DFT results

r2SCAN+rVV10 gives a-Si0.63B0.37O0.69N0.75 (remark: a learned potential made the glass) a harmonic heat capacity (500 K) of 1.04 J/(g K) and a harmonic heat capacity (600 K) of 1.13 J/(g K).

r2SCAN+rVV10 gives a-Si0.52B0.07C0.23H0.18 (mass density 1.902 g cm⁻³) (remark: a learned potential made the glass) a harmonic heat capacity (100 K) of 0.279 J/(g K), a harmonic heat capacity (150 K) of 0.463 J/(g K), a harmonic heat capacity (200 K) of 0.618 J/(g K), a harmonic heat capacity (250 K) of 0.743 J/(g K), a harmonic heat capacity (300 K) of 0.841 J/(g K) and a harmonic heat capacity (400 K) of 0.980 J/(g K).